elemental tantalum in Im-3m, Fe diffusing interstitially by optB86b-vdW on r2SCAN geometries (remark: the same calculation in r2SCAN missed its lab check) → height of the highest saddle point above the substitutional configuration of the diffusing atom 2.78 eV